First-principles data

According to r²SCAN, an O atom (bonded to 2 In and 1 Ga; 3.64 Å from the defect) at an O vacancy (charge +2; the missing O was bonded to 1 In and 2 Ga; nearest metals Ga at 2.1 Å, Ga at 2.2 Å, In at 2.3 Å, Ga at 3.2 Å and In at 3.5 Å) in amorphous In-Ga oxide (In:Ga = 2:1) (remark: such values missed their lab check; a learned potential made the glass) has a ¹⁷O quadrupole coupling C_Q (eQV_zz/h) of -2.87 MHz and a ηQ of 0.82.
According to HSE06 on r2SCAN geometries, an O atom (bonded to 1 In and 2 Ga; 2.90 Å from the defect) at interstitial H (charge +1; as a hydroxyl; nearest metals Ga at 2.4 Å, Ga at 2.6 Å, Ga at 2.9 Å, Ga at 2.9 Å and In at 3.1 Å) in amorphous In-Ga oxide (In:Ga = 1:5) (remark: such values missed their lab check; a learned potential made the glass; includes a lasting rearrangement of the glass) has a ¹⁷O quadrupole coupling C_Q (eQV_zz/h) of 4.89 MHz.
At the r²SCAN level, an O atom (bonded to 1 Ga and 3 Zn; 2.92 Å from the defect) at an O vacancy with one H 3.4 Å away (charge -1; as H on metal; the missing O was bonded to 1 Ga and 2 Zn; the metals nearest to the vacant site are Zn at 1.6 Å, Zn at 1.7 Å, Zn at 2.1 Å, Zn at 2.2 Å and Zn at 3.3 Å) in amorphous 1:1:4 indium-gallium-zinc oxide (remark: such values missed their lab check; a learned potential made the glass; it may ionize in a larger cell; metals trap two of the electrons, and in HSE06 such forms are almost never as stable as charge +1; includes a lasting rearrangement of the glass) shows a ¹⁷O quadrupole coupling C_Q (eQV_zz/h) of -2.55 MHz and a ηQ of 0.75.
At the HSE06 on r2SCAN geometries level, an O atom (bonded to 1 In, 1 Ga and 1 Zn; 3.76 Å from the defect) at interstitial H (charge -1; as H on metal; nearest metals Zn at 1.6 Å, Ga at 1.7 Å, Zn at 3.0 Å, Ga at 3.2 Å and In at 3.3 Å) in InGaZnO4 (amorphous, quench rate = 3 K/ps) (remark: such values missed their lab check; a learned potential made the glass; usually not the lowest form at this charge) shows a ¹⁷O quadrupole coupling C_Q (eQV_zz/h) of 6.60 MHz.
According to r2SCAN with semicore states, an O atom (bonded to 1 In, 1 Ga and 2 Zn at 1.87 to 2.38 Å) in amorphous 1:3:2 indium-gallium-zinc oxide (pristine structure from quench run 6) (remark: such values missed their lab check; a learned potential made the glass) has a ¹⁷O quadrupole coupling C_Q (eQV_zz/h) of 4.29 MHz.
According to LAK on r2SCAN geometries, an O atom (bonded to 1 In and 3 Zn; 2.11 Å from the defect) at an O vacancy (charge +2; the missing O was bonded to 4 Zn; nearest metals Zn at 2.0 Å, Zn at 2.1 Å, Zn at 2.3 Å, Zn at 2.5 Å and Zn at 3.5 Å) in amorphous In-Zn-O with In:Zn = 1:2 (remark: such values missed their lab check; a learned potential made the glass; includes a lasting rearrangement of the glass) has a ¹⁷O quadrupole coupling C_Q (eQV_zz/h) of 2.48 MHz.
At the LAK on r2SCAN geometries level, an O atom (bonded to 3 In and 1 Zn; 2.77 Å from the defect) at an O vacancy (charge +2; the missing O was bonded to 4 In; nearest metals In at 2.4 Å, In at 2.5 Å, In at 2.5 Å, In at 2.7 Å and Zn at 3.5 Å) in amorphous In-Zn-O with In:Zn = 2:1 (remark: such values missed their lab check; a learned potential made the glass) shows a ¹⁷O quadrupole coupling C_Q (eQV_zz/h) of -3.00 MHz.
At the HSE06 on r2SCAN geometries level, an O atom (bonded to 2 In and 2 Ga; 2.61 Å from the defect) at an O vacancy (charge 0; the missing O was bonded to 2 In, 1 Ga and 1 Zn; nearest metals In at 1.7 Å, Ga at 1.8 Å, Zn at 2.2 Å, In at 2.4 Å and In at 3.4 Å) in amorphous 3:2:1 indium-gallium-zinc oxide (remark: such values missed their lab check; a learned potential made the glass) shows a ¹⁷O quadrupole coupling C_Q (eQV_zz/h) of -2.09 MHz.
At the r²SCAN level, an O atom (bonded to 1 In and 2 Ga; 3.29 Å from the defect) at an O vacancy holding one H (charge -1; as H on metal; the missing O was bonded to 2 Ga and 1 Zn; nearest metals Ga at 1.5 Å, Ga at 1.5 Å, Zn at 2.1 Å, Zn at 3.5 Å and Zn at 3.6 Å) in amorphous 1:4:1 indium-gallium-zinc oxide (remark: such values missed their lab check; a learned potential made the glass; metals trap two of the electrons, and in HSE06 such forms are almost never as stable as charge +1) shows a ¹⁷O quadrupole coupling C_Q (eQV_zz/h) of 5.64 MHz and a ηQ of 0.48.
At the HSE06 on r2SCAN geometries level, an O atom (bonded to 2 Ga and 1 Zn; 3.47 Å from the defect) at interstitial H (charge -1; as a hydroxyl; nearest metals Ga at 2.5 Å, Zn at 2.5 Å, Ga at 2.5 Å, Ga at 2.7 Å and Ga at 2.8 Å) in amorphous Ga-Zn-O with Ga:Zn = 2:1 (remark: such values missed their lab check; a learned potential made the glass; metals trap two of the electrons) shows a ¹⁷O quadrupole coupling C_Q (eQV_zz/h) of 4.66 MHz.
At the LAK on r2SCAN geometries level, an O atom (bonded to 3 In and 1 Zn at 2.11 to 2.19 Å) in amorphous 5:1:6 indium-gallium-zinc oxide (pristine structure from quench run 5) (remark: such values missed their lab check; a learned potential made the glass; the sign means little, as η is near 1) shows a ¹⁷O quadrupole coupling C_Q (eQV_zz/h) of -2.07 MHz.
According to LAK on r2SCAN geometries, an O atom (bonded to 1 In, 1 Ga and 1 Zn at 1.80 to 2.11 Å) in amorphous 2:3:1 indium-gallium-zinc oxide (pristine structure from quench run 8) (remark: such values missed their lab check; a learned potential made the glass) has a ¹⁷O quadrupole coupling C_Q (eQV_zz/h) of 3.29 MHz.
According to LAK on r2SCAN geometries, an O atom (bonded to 2 In, 1 Ga and 1 Zn at 1.94 to 2.30 Å) in amorphous 4:1:1 indium-gallium-zinc oxide (pristine structure from quench run 7) (remark: such values missed their lab check; a learned potential made the glass) has a ¹⁷O quadrupole coupling C_Q (eQV_zz/h) of 2.70 MHz.
According to r²SCAN, an O atom (bonded to 4 Zn; 3.19 Å from the defect) at interstitial H (charge -1; as H on metal; nearest metals Zn at 1.5 Å, Zn at 2.0 Å, Zn at 2.7 Å, Zn at 2.8 Å and Zn at 3.0 Å) in amorphous Ga-Zn-O with Ga:Zn = 1:5 (remark: such values missed their lab check; a learned potential made the glass; usually not the lowest form at this charge) has a ¹⁷O quadrupole coupling C_Q (eQV_zz/h) of 2.53 MHz and a ηQ of 0.37.
According to LAK on r2SCAN geometries, an O atom (bonded to 4 In; 2.98 Å from the defect) at interstitial H (charge +1; as a hydroxyl; nearest metals Ga at 2.4 Å, In at 2.6 Å, In at 2.7 Å, In at 2.8 Å and In at 3.1 Å) in amorphous In-Ga-O with In:Ga = 3:1 (remark: such values missed their lab check; a learned potential made the glass) has a ¹⁷O quadrupole coupling C_Q (eQV_zz/h) of 2.67 MHz.
At the HSE06 on r2SCAN geometries level, an O atom (bonded to 1 In, 1 Ga and 2 Zn; 3.48 Å from the defect) at interstitial H (charge -1; as a hydroxyl; nearest metals Zn at 2.5 Å, Zn at 2.5 Å, Zn at 2.7 Å, Ga at 2.8 Å and In at 3.1 Å) in amorphous 1:1:2 indium-gallium-zinc oxide (remark: such values missed their lab check; a learned potential made the glass; it may ionize in a larger cell; metals trap two of the electrons, and in HSE06 such forms are almost never as stable as charge +1; includes a lasting rearrangement of the glass) shows a ¹⁷O quadrupole coupling C_Q (eQV_zz/h) of 3.64 MHz.
At the HSE06 on r2SCAN geometries level, an O atom (bonded to 2 In and 1 Zn; 3.43 Å from the defect) at an O vacancy holding two H (charge +2; as one H on metal and a hydroxyl; the missing O was bonded to 1 In and 2 Ga; nearest metals Ga at 1.9 Å, Ga at 2.2 Å, In at 2.8 Å, In at 3.4 Å and In at 3.5 Å) in amorphous In-Ga-Zn oxide (In:Ga:Zn = 3:1:1) (remark: such values missed their lab check; a learned potential made the glass) shows a ¹⁷O quadrupole coupling C_Q (eQV_zz/h) of 5.30 MHz.
According to LAK on r2SCAN geometries, an O atom (bonded to 3 Ga; 2.46 Å from the defect) at interstitial H (charge -1; as H on metal; nearest metals Ga at 1.5 Å, Ga at 2.4 Å, Ga at 3.1 Å, Ga at 3.2 Å and Ga at 3.3 Å) in amorphous Ga2O3 (a-Ga2O3) (remark: such values missed their lab check; a learned potential made the glass; usually not the lowest form at this charge) has a ¹⁷O quadrupole coupling C_Q (eQV_zz/h) of 6.38 MHz.
At the r2SCAN with semicore states level, an O atom (bonded to 3 In and 1 Zn at 2.11 to 2.23 Å) in amorphous In-Zn-O with In:Zn = 5:1 (pristine structure from quench run 6) (remark: such values missed their lab check; a learned potential made the glass) shows a ¹⁷O quadrupole coupling C_Q (eQV_zz/h) of 3.01 MHz.
At the LAK on r2SCAN geometries level, an O atom (bonded to 1 In and 3 Zn; 3.41 Å from the defect) at interstitial H (charge -1; as a hydroxyl; nearest metals Zn at 2.5 Å, Zn at 2.6 Å, Zn at 2.7 Å, Zn at 2.7 Å and Zn at 2.8 Å) in amorphous In-Zn-O with In:Zn = 1:3 (remark: such values missed their lab check; a learned potential made the glass; it may ionize in a larger cell; metals trap two of the electrons, and in HSE06 such forms are almost never as stable as charge +1; includes a lasting rearrangement of the glass; the sign means little, as η is near 1) shows a ¹⁷O quadrupole coupling C_Q (eQV_zz/h) of 1.80 MHz.
According to LAK on r2SCAN geometries, an O atom (bonded to 3 Ga at 1.80 to 1.88 Å) in amorphous Ga-Zn-O with Ga:Zn = 5:1 (pristine structure from quench run 4) (remark: such values missed their lab check; a learned potential made the glass) has a ¹⁷O quadrupole coupling C_Q (eQV_zz/h) of 4.36 MHz.
According to LAK on r2SCAN geometries, an O atom (bonded to 4 In at 2.11 to 2.33 Å) in amorphous In2O3 (a-In2O3) (pristine structure from quench run 7) (remark: such values missed their lab check; a learned potential made the glass) has a ¹⁷O quadrupole coupling C_Q (eQV_zz/h) of 2.18 MHz.
At the LAK on r2SCAN geometries level, an O atom (bonded to 1 Ga and 2 Zn; 3.01 Å from the defect) at interstitial H (charge -1; as a hydroxyl; nearest metals Zn at 2.4 Å, Zn at 2.5 Å, Zn at 2.6 Å, Zn at 2.6 Å and Ga at 3.2 Å) in amorphous Ga-Zn-O with Ga:Zn = 1:2 (remark: such values missed their lab check; a learned potential made the glass; metals trap two of the electrons, and in HSE06 such forms are almost never as stable as charge +1; includes a lasting rearrangement of the glass) shows a ¹⁷O quadrupole coupling C_Q (eQV_zz/h) of 4.14 MHz.
According to HSE06 on r2SCAN geometries, an O atom (bonded to 2 In and 2 Zn; to 1 In and 3 Zn without the defect; 2.54 Å from the defect) at interstitial H (charge -1; as a hydroxyl; nearest metals Zn at 2.3 Å, In at 2.5 Å, Zn at 2.5 Å, Zn at 2.7 Å and In at 3.0 Å) in amorphous In-Zn oxide (In:Zn = 1:1) (remark: such values missed their lab check; a learned potential made the glass; it may ionize in a larger cell; metals trap two of the electrons, and in HSE06 such forms are almost never as stable as charge +1; includes a lasting rearrangement of the glass) has a ¹⁷O quadrupole coupling C_Q (eQV_zz/h) of 2.23 MHz.
According to LAK on r2SCAN geometries, an O atom (bonded to 1 In, 1 Ga and 2 Zn at 1.92 to 2.19 Å) in amorphous In-Ga-Zn oxide (In:Ga:Zn = 1:2:1) (defect-free, quenched sample 6) (remark: such values missed their lab check; a learned potential made the glass) has a ¹⁷O quadrupole coupling C_Q (eQV_zz/h) of -1.78 MHz.
At the HSE06 on r2SCAN geometries level, an O atom (bonded to 2 Ga and 1 Zn; 2.84 Å from the defect) at an O vacancy holding one H (charge +1; as H on metal; the missing O was bonded to 1 Ga and 2 Zn; nearest metals Ga at 1.7 Å, Zn at 2.0 Å, Zn at 2.2 Å, Zn at 2.9 Å and Zn at 3.8 Å) in amorphous Ga-Zn-O with Ga:Zn = 1:1 (remark: such values missed their lab check; a learned potential made the glass) shows a ¹⁷O quadrupole coupling C_Q (eQV_zz/h) of 5.36 MHz.
According to HSE06 on r2SCAN geometries, an O atom (neighbours Zn at 1.93 Å (which has 4 O), Zn at 1.95 Å (4 O), Zn at 1.98 Å (3 O), Zn at 2.17 Å (5 O); 3.12 Å from the defect) at interstitial H (charge -1; as H on metal; nearest metals Zn at 1.6 Å, In at 2.2 Å, Zn at 2.6 Å, Ga at 2.7 Å and Ga at 3.1 Å) in amorphous 1:3:6 indium-gallium-zinc oxide (remark: such values missed their lab check; a learned potential made the glass; usually not the lowest form at this charge; includes a lasting rearrangement of the glass) has a ¹⁷O quadrupole coupling C_Q (eQV_zz/h) of 2.10 MHz and a ηQ of 0.67.
According to LAK on r2SCAN geometries, an O atom (bonded to 2 In and 2 Ga; 3.44 Å from the defect) at an O vacancy with one H 2.0 Å away (charge -1; as H on metal; the missing O was bonded to 3 In; the metals nearest to the vacant site are In at 1.7 Å, In at 1.7 Å, In at 2.2 Å, Ga at 3.6 Å and Ga at 3.6 Å) in amorphous 3:1:2 indium-gallium-zinc oxide (remark: such values missed their lab check; a learned potential made the glass; metals trap two of the electrons, and in HSE06 such forms are almost never as stable as charge +1) has a ¹⁷O quadrupole coupling C_Q (eQV_zz/h) of -2.61 MHz.
At the LAK on r2SCAN geometries level, an O atom (neighbours Zn at 1.95 Å (which has 4 O), Ga at 2.07 Å (5 O), In at 2.21 Å (6 O), In at 2.29 Å (6 O); 3.53 Å from the defect) at an O vacancy holding one H (charge +1; as H on metal; the missing O was bonded to 2 Ga and 1 Zn; nearest metals Ga at 1.7 Å, Zn at 2.1 Å, Ga at 2.8 Å, Zn at 2.9 Å and In at 3.4 Å) in amorphous 2:1:2 indium-gallium-zinc oxide (remark: such values missed their lab check; a learned potential made the glass; includes a lasting rearrangement of the glass) shows a ¹⁷O quadrupole coupling C_Q (eQV_zz/h) of -2.02 MHz and a ηQ of 0.52.
According to LAK on r2SCAN geometries, an O atom (bonded to 1 In and 3 Zn at 1.94 to 2.24 Å) (the lower in coupling of 2 such) in amorphous In-Zn-O with In:Zn = 1:5 (pristine structure from quench run 5) (remark: such values missed their lab check; a learned potential made the glass) has a ¹⁷O quadrupole coupling C_Q (eQV_zz/h) of -1.78 MHz.
At the HSE06 on r2SCAN geometries level, an O atom (bonded to 2 In and 2 Ga; 2.96 Å from the defect) at interstitial H (charge -1; as H on metal; nearest metals In at 1.8 Å, In at 2.2 Å, In at 2.5 Å, Ga at 3.0 Å and Ga at 3.2 Å) in amorphous In-Ga-O with In:Ga = 1:1 (remark: such values missed their lab check; a learned potential made the glass; usually not the lowest form at this charge) shows a ¹⁷O quadrupole coupling C_Q (eQV_zz/h) of 3.00 MHz.